DFT results

We ran rSCAN on Ta3S2O2 in Pm (remark: doubtful: it includes the strain energy of another functional's geometry) and found that its energy of formation is -1.49 eV per atom.